Simulation summary

[vdW-DF-cx] anatase (TiO2): formation energy from the elements = -3.39 eV/atom [observed: formation enthalpy -3.246 eV/atom (anatase, 298 K)]